At the r2SCAN+rVV10 level, a free-standing (100) film of 7 cation layers cut from rock salt (Fm-3m) MgO (3×3 cell, bare, doped with 1 Ba for Mg per 79 Å² cell, dopants in the second cation layer) (remark: this method missed its lab check) shows an energy change on moving Ba out of the middle of the film, negative if favorable of -0.486 eV per Ba.